Simulation summary

compound; symmetry; system; method; remark; result
orthorhombic InN4ScY2; No. 65; -; DFT-PBEsol; doubtful; low-frequency dielectric constant 95.0
trigonal ordered GaTe0.75Se0.25; No. 156; at 1.5 GPa; r2SCAN+D3(BJ); -; lowest Γ-point phonon frequency excluding acoustic modes (imaginary reported as negative) 22.42 cm^-1
trigonal MoN6Ti5; No. 164; -; vdW-DF3-opt1; -; calculated band-gap energy 0.00 eV
HfTa3Nb4; P4/mmm; -; DFT-r2SCAN; -; ΔHf 0.05 eV atom⁻¹
γ-MoC; P-6m2; -; DFT-HSE06; -; density of states N(E) averaged over approximately EF ± 0.4 eV 0.158 states/eV per atom
rhombohedral LiSSeY; No. 160; -; DFT-PBEsol; without LO-TO splitting; top zone-centre optical mode 293 cm^-1
Sr2AsI; R-3m; +3% uniaxial strain along [1-100], other dimensions held; CHGNet 0.3.0+D3(BJ) (machine-learned potential); without LO-TO splitting; top zone-centre optical mode 128 cm^-1
cubic AsLi2Na; No. 225; -; AM05; -; average electron effective mass 0.29 m₀
hexagonal CuPtTi; No. 194; -; r2SCAN+rVV10; doubtful: it includes the strain energy of another functional's geometry; ΔHf -0.61 eV atom⁻¹
rhombohedral PbHfO3 (lead hafnate); No. 161; -; SevenNet-0 (machine-learned potential); -; ΔHf -2.61 eV atom⁻¹
monoclinic Ag2In2SSe3; No. 6; ε = +2% along [010], all other strain components zero; OFR2; -; "density of states N(E) averaged over approximately EF ± 0.2 eV 0.051 states/eV per atom; strain energy Es 2.395 meV/atom; uniaxial stress (tension positive) 1.501 GPa"
cubic Fe2Gd; No. 216; -; DFT-r2SCAN; doubtful; average volume per atom 16.6 Å3/atom